Computed values

G0W0@ωB97X-D3(BJ)//ωB97X-D3(BJ) run on gaseous LuF3, name: lutetium trifluoride (remark: not checked against measurements) finished: ionization energy of occupied level 1, counted from the highest, degenerate levels grouped = 13.9 eV, ionization energy of occupied level 2, counted from the highest, degenerate levels grouped = 14.0 eV, ionization energy of occupied level 3, counted from the highest, degenerate levels grouped = 14.4 eV, ionization energy of occupied level 4, counted from the highest, degenerate levels grouped = 14.9 eV, ionization energy of occupied level 5, counted from the highest, degenerate levels grouped = 15.0 eV, ionization energy of occupied level 6, counted from the highest, degenerate levels grouped = 17.3 eV
DD-PBE0 on HSE06 geometries run on GaN, (V_Ga + In_Ga) complex, charge -1, spin 1, about Cs symmetry, nucleus: In with 4 N at 2.04 to 2.19 Å, part of the defect, 4.57 Å from the atom with the most spin (remark: the isotropic part lacks core polarization) finished: Fermi contact hyperfine parameter a of ¹¹⁵In = -20.2 MHz, axial component of the ¹¹⁵In hyperfine tensor, (A∥ − a_iso)/2 = 1.24 MHz
r²SCAN run on MoSi2 (space group I4/mmm), dissolved Mn, rich limits set by the pure elements or spontaneous vacancies, ignoring other compounds (remark: not checked against measurements; may not be converged with the cell's size; this route is in doubt) finished: Q_int (equilibrium, Mo-rich, from the most stable site) = 6.09 eV, Q_int (equilibrium, Si-rich, from the most stable site) = 6.77 eV
r2SCAN ΔSCF run on amorphous HfO₂ sandwiched between W(110) electrodes with 6.2 additional O atoms/nm², added O atom (bonded to 3 W at 2.11 to 2.26 Å and 2 Hf at 2.41 to 2.43 Å; 1.4 Å outside the electrode's outer plane) at interstitial O (1.4 Å outside the electrode's outer plane) in a stack (remark: atoms' shifts narrowly missed their lab check; one small model of the interface; the stack has a lower, rebuilt form; the oxide's binding energies are probably too high) finished: O 1s BE (vs. EF, calibrated to one measured line) = 531.16 eV
RPBE on rescaled r2SCAN geometries run on Mo (space group #229), unsupported nanowire of diameter 0.42 nm with its axis along [110], made, 4 atoms per repeat (remark: this method missed its lab check on elements' work functions) finished: Φ = 3.46 eV
r2SCAN on HSE06 geometries run on HfZrO4 (space group Pc), F on O's site next to F on O's site, polar orthorhombic phase, Hf and Zr in alternate (001) planes, charge -1, spin 1/2, on the O site with 1 Hf and 2 Zr at a mean 2.11 Å and the O site with 1 Hf and 2 Zr at a mean 2.11 Å, about C1 symmetry, nucleus: O with 2 Hf at 2.04 to 2.07 Å and 2 Zr at 2.18 to 2.83 Å, 2.18 Å from the atom with the most spin (remark: this charge is never the stable one) finished: ¹⁷O quadrupolar coupling constant CQ = 1.57 MHz, net spin within the atom's Voronoi cell = 0.071 electrons
RPBE + defect scattering theory run on Al₈Mo₃ (space group #12), (V_Al + Cᵢ) complex, vacancy on the 4i Al site whose nearest neighbor is Mo at 2.55 Å, cell with β = 101° (remark: not checked against measurements; only the initial slope, as a whole at.% may add far less; may not be converged with the cell's size) finished: Δρ0,avg/c in the dilute limit = 1800 μΩ cm per at.%
transition-state theory with Eckart tunneling on ωB97M-V//ωB97X-D3(BJ) run on protolytic elimination of HF from Ti(NH₂)₃F + NH₃ to form Ti(NH₂)₄ in the gas phase (remark: this method missed its lab check on rates) finished: log10 P_rxn (per collision, T = 100 °C, high-pressure limit) = -16.5, log10 P_rxn (per collision, T = 200 °C, high-pressure limit) = -13.2, log10 P_rxn (per collision, T = 300 °C, high-pressure limit) = -11.5, log10 P_rxn (per collision, T = 400 °C, high-pressure limit) = -10.4
rev-vdW-DF2 run on atomic O adsorbed on δ-Ni₂Si(100) (indexed with b < a < c, Ni termination) pre-dosed to 15.3 Si per nm², 1.05 nm² cell finished: d_min(O–Si), adsorbate O to surface Si = 1.69 angstrom
r2SCAN + T-matrix and Boltzmann transport run on ZnInGaO₄ (space group #160), B_In center, ordered model, neutral, B relaxed off the site, like an interstitial beside a vacancy, 1e20 defects/cm³ (remark: this method missed its lab check; the real, disordered material conducts heat much less well) finished: ⟨τph-def⁻¹⟩ at 1.5 THz (IFC perturbation only) = 11 ns⁻¹
optB88-vdW//rev-vdW-DF2 run on CH3C(CH2)C(CH3)CH3 adsorbed on Al/Ru-terminated RuAl(110) (remark: the same calculation in rev-vdW-DF2 missed its lab check) finished: formation energy w.r.t. CH₄(g) + H₂(g) = 3.45 eV
r2SCAN+rVV10//rev-vdW-DF2 run on elementary step CHCHCCHCHCHO* + * → CHCHCCHCHCO* + H* on Rh(100) (remark: not checked against measurements) finished: ΔE_rxn (species adsorbed separately) = -0.46 eV